Calculated properties

Within PET-OMat-S (machine-learned potential), orthorhombic ordered Sn0.5Ge0.5S0.25Se0.75 (Cmmm) is found to have a shear modulus (VRH average) of 26.89 GPa, an E_VRH of 68.15 GPa, a ν (Hill average) of 0.267, a polycrystalline longitudinal elastic wave velocity vl of 3.930 km/s, a shear sound speed (polycrystalline) of 2.214 km/s and a θD from elastic constants of 251.9 K. Al6PAs2Sb3 (Cm) was studied in PET-MAD-S 1.6 (machine-learned potential), where its shear modulus (VRH average) equals 33.15 GPa, its E_VRH equals 83.89 GPa, its ν (Hill average) equals 0.265, its theoretical Vickers hardness (Hv, empirical model) equals 5.006 GPa, its polycrystalline longitudinal elastic wave velocity vl equals 5.213 km/s and its shear sound speed (polycrystalline) equals 2.947 km/s. Within MACE-MPA-0 (machine-learned potential), MgIrRuFeC (Pmmm) (remark: not the ground state) is found to have a shear modulus (VRH average) of 99.81 GPa, an E_VRH of 255.5 GPa, a ν (Hill average) of 0.280, a polycrystalline longitudinal elastic wave velocity vl of 5.687 km/s, a shear sound speed (polycrystalline) of 3.144 km/s and a θD from elastic constants of 447.3 K. Within PBEsol, monoclinic Sr2SnS3 (C2/c) is found to have a shear modulus (VRH average) of 28.59 GPa, an E_VRH of 72.33 GPa, a ν (Hill average) of 0.265, a polycrystalline longitudinal elastic wave velocity vl of 4.637 km/s, a shear sound speed (polycrystalline) of 2.622 km/s and a θD from elastic constants of 293.2 K. hexagonal Ca2In (P-62m) (with the lattice vectors of Sr2In) was studied in PET-OMAD-S (machine-learned potential), where its shear modulus (VRH average) equals 9.10 GPa, its E_VRH equals 22.14 GPa, its C11 equals 23.54 GPa, its C12 equals 7.62 GPa, its C13 equals 9.49 GPa and its C33 equals 17.58 GPa. orthorhombic Zr2VGe6 (C222) was studied in PET-OMat-S (machine-learned potential), where its shear modulus (VRH average) equals 73.05 GPa, its E_VRH equals 181.3 GPa, its ν (Hill average) equals 0.241, its polycrystalline longitudinal elastic wave velocity vl equals 5.469 km/s, its shear sound speed (polycrystalline) equals 3.194 km/s and its θD from elastic constants equals 408.2 K. Within MACE-MPA-0 (machine-learned potential), orthorhombic Ta4CrMo (Amm2) is found to have a shear modulus (VRH average) of 84.82 GPa, an E_VRH of 228.3 GPa, a ν (Hill average) of 0.346, a polycrystalline longitudinal elastic wave velocity vl of 4.980 km/s, a shear sound speed (polycrystalline) of 2.419 km/s and a θD from elastic constants of 317.0 K. Within PET-OMat-S (machine-learned potential), tetragonal Mg2GdAu (I4/mmm) is found to have a shear modulus (VRH average) of 22.75 GPa, an E_VRH of 60.86 GPa, a frequency of the highest optical mode at Γ in the computed cell of 254.6 cm⁻¹, a ν (Hill average) of 0.338, a polycrystalline longitudinal elastic wave velocity vl of 3.424 km/s and a shear sound speed (polycrystalline) of 1.695 km/s. Within PBEsol, orthorhombic MgNb2S4 (Imm2) (at p = 4 GPa) is found to have a shear modulus (VRH average) of 33.02 GPa, an E_VRH of 90.17 GPa, a ν (Hill average) of 0.365, a polycrystalline longitudinal elastic wave velocity vl of 5.799 km/s and a shear sound speed (polycrystalline) of 2.671 km/s. Within PET-OMat-S (machine-learned potential), trigonal Cu5Rh7 (P3m1) is found to have a shear modulus (VRH average) of 75.63 GPa, an E_VRH of 200.6 GPa, a C11 of 324.6 GPa, a C12 of 142.5 GPa, a C13 of 122.1 GPa and a C33 of 310.9 GPa. cubic NaBa2O6I (Fm-3m) was studied in PBEsol, where its shear modulus (VRH average) equals 52.10 GPa, its E_VRH equals 130.2 GPa, its C11 equals 161.5 GPa, its C12 equals 49.39 GPa, its C44 equals 49.62 GPa and its ν (Hill average) equals 0.250. rhombohedral CdIn4Sb4S (R3m) was studied in PET-OMat-S (machine-learned potential), where its shear modulus (VRH average) equals 15.74 GPa, its E_VRH equals 41.64 GPa, its C11 equals 64.00 GPa, its C12 equals 28.96 GPa, its C13 equals 23.30 GPa and its C33 equals 73.71 GPa. Within PET-MAD-S 1.6 (machine-learned potential), cubic SrB6 (Pm-3m) is found to have a shear modulus (VRH average) of 106.3 GPa, an E_VRH of 251.5 GPa, a C11 of 354.5 GPa, a C12 of 20.81 GPa, a C44 of 77.99 GPa and a ν (Hill average) of 0.183. tetragonal Co2Ag2Cu3 (I4mm) was studied in PET-OMat-S (machine-learned potential), where its shear modulus (VRH average) equals 45.26 GPa, its E_VRH equals 121.8 GPa, its C11 equals 214.9 GPa, its C12 equals 75.33 GPa, its C13 equals 113.0 GPa and its C33 equals 151.2 GPa. Within SevenNet-l3i5 (machine-learned potential), rhombohedral Rb2GeSe2O8 (R-3m) is found to have a shear modulus (VRH average) of 18.45 GPa, an E_VRH of 47.99 GPa, a C11 of 67.64 GPa, a C12 of 29.78 GPa, a C13 of 23.03 GPa and a C33 of 73.98 GPa. Within MACE-MPA-0 (machine-learned potential), Ti2NbVO8 (P2/m) is found to have a shear modulus (VRH average) of 62.51 GPa, an E_VRH of 165.7 GPa, a ν (Hill average) of 0.326, a polycrystalline longitudinal elastic wave velocity vl of 7.322 km/s, a shear sound speed (polycrystalline) of 3.725 km/s and a θD from elastic constants of 554.0 K. Within SevenNet-l3i5+D3(BJ) (machine-learned potential), CsTaSb2O8 (C2/m) is found to have a shear modulus (VRH average) of 9.92 GPa, an E_VRH of 25.58 GPa, a ν (Hill average) of 0.290, a polycrystalline longitudinal elastic wave velocity vl of 2.638 km/s, a shear sound speed (polycrystalline) of 1.435 km/s and a θD from elastic constants of 176.5 K. Within PET-OMat-S (machine-learned potential), rhombohedral Ta3Nb4Ir6 (R-3m) is found to have a shear modulus (VRH average) of 117.6 GPa, an E_VRH of 304.7 GPa, a C11 of 430.8 GPa, a C12 of 151.2 GPa, a C13 of 155.1 GPa and a C33 of 449.6 GPa. Within PET-OMat-S (machine-learned potential), fluorite TiO2 is found to have a shear modulus (VRH average) of 73.29 GPa, an E_VRH of 199.8 GPa, a C11 of 574.5 GPa, a C12 of 78.47 GPa, a C44 of 21.79 GPa and a ν (Hill average) of 0.363. In the lab, TiO2 (rutile, P42/mnm) shows a shear modulus of 111.5 GPa (polycrystal, 298 K) and a Poisson's ratio of 0.28. In the lab, TiO2 (tetragonal) shows a Young's modulus of 287 GPa (293 K, polycrystal average from single-crystal data). Within PET-OMat-S (machine-learned potential), cubic LiTiCoSn (F-43m) is found to have a shear modulus (VRH average) of 65.79 GPa, an E_VRH of 166.4 GPa, a C11 of 194.9 GPa, a C12 of 79.55 GPa, a C44 of 71.83 GPa and a ν (Hill average) of 0.265. Within Stillinger-Weber (force field), trigonal Cd5HgSe3Te3 (P3m1) is found to have a shear modulus (VRH average) of 22.57 GPa, an E_VRH of 58.40 GPa, a C11 of 78.62 GPa, a C12 of 33.28 GPa, a C13 of 29.51 GPa and a C33 of 83.05 GPa. monoclinic Ga4NbO8 (C2/m) was studied in SevenNet-0 (machine-learned potential), where its shear modulus (VRH average) equals 51.88 GPa, its E_VRH equals 137.5 GPa, its ν (Hill average) equals 0.325, its polycrystalline longitudinal elastic wave velocity vl equals 6.141 km/s, its shear sound speed (polycrystalline) equals 3.127 km/s and its θD from elastic constants equals 455.3 K. tetragonal HfCo4Ga3 (I4/mmm) was studied in PET-OMat-S (machine-learned potential), where its shear modulus (VRH average) equals 47.14 GPa, its E_VRH equals 129.1 GPa, its C11 equals 258.0 GPa, its C12 equals 72.23 GPa, its C13 equals 159.6 GPa and its C33 equals 182.0 GPa. Within PET-OMat-S (machine-learned potential), orthorhombic PbCdSn2S4 (Imma) is found to have a shear modulus (VRH average) of 23.67 GPa, an E_VRH of 62.15 GPa, a ν (Hill average) of 0.313, a polycrystalline longitudinal elastic wave velocity vl of 3.874 km/s, a shear sound speed (polycrystalline) of 2.021 km/s and a θD from elastic constants of 231.6 K. Within SevenNet-l3i5 (machine-learned potential), tetragonal Nb3Fe2Ni (I4/mmm) is found to have a shear modulus (VRH average) of 24.47 GPa, an E_VRH of 70.13 GPa, a C11 of 228.8 GPa, a C12 of 142.6 GPa, a C13 of 157.7 GPa and a C33 of 203.7 GPa. Within PET-MAD-S 1.6 (machine-learned potential), cubic AuRh7 (Fm-3m) is found to have a shear modulus (VRH average) of 118.3 GPa, an E_VRH of 303.1 GPa, a C11 of 343.9 GPa, a C12 of 173.4 GPa, a C44 of 147.4 GPa and a ν (Hill average) of 0.281. Within r²SCAN, trigonal ordered In0.5Al0.5P0.5As0.5 (P3m1) is found to have a shear modulus (VRH average) of 38.17 GPa, an E_VRH of 97.33 GPa, a C11 of 127.5 GPa, a C12 of 50.07 GPa and a C13 of 35.48 GPa. Within MACE-MPA-0 (machine-learned potential), Ca4Ir2Pt2AlGa (C2) is found to have a shear modulus (VRH average) of 37.76 GPa, an E_VRH of 98.11 GPa, a ν (Hill average) of 0.299, a polycrystalline longitudinal elastic wave velocity vl of 4.034 km/s, a shear sound speed (polycrystalline) of 2.160 km/s and a θD from elastic constants of 259.7 K. cubic NaWF6 (Fm-3m) was studied in PET-OMat-S (machine-learned potential), where its shear modulus (VRH average) equals 9.01 GPa, its E_VRH equals 23.83 GPa, its C11 equals 52.11 GPa, its C12 equals 7.58 GPa, its C44 equals 4.39 GPa and its ν (Hill average) equals 0.323. monoclinic Cr3Pb3STe5 (Cm) was studied in PET-OMat-S (machine-learned potential), where its shear modulus (VRH average) equals 13.31 GPa, its E_VRH equals 34.72 GPa, its ν (Hill average) equals 0.304, its polycrystalline longitudinal elastic wave velocity vl equals 2.594 km/s, its shear sound speed (polycrystalline) equals 1.375 km/s and its θD from elastic constants equals 149.8 K. Within SevenNet-l3i5 (machine-learned potential), orthorhombic TiVNi8 (Pmmm) is found to have a shear modulus (VRH average) of 62.80 GPa, an E_VRH of 169.7 GPa, a ν (Hill average) of 0.351, a polycrystalline longitudinal elastic wave velocity vl of 5.763 km/s, a shear sound speed (polycrystalline) of 2.760 km/s and a θD from elastic constants of 410.0 K. hexagonal Nb3ZrSi2Sn2 (P-6m2) was studied in PET-OMat-S (machine-learned potential), where its shear modulus (VRH average) equals 52.97 GPa, its E_VRH equals 138.6 GPa, its C11 equals 170.6 GPa, its C12 equals 86.49 GPa, its C13 equals 109.5 GPa and its C33 equals 135.7 GPa.